First-principles data

* hexagonal ordered Zr0.5Ti1.5MoFe6 in No. 189: DFT-r2SCAN magnetization M 1.4 μB/atom
* orthorhombic Li5Fe3Co2RuAs6 in No. 25: DFT-r2SCAN K_0 49 GPa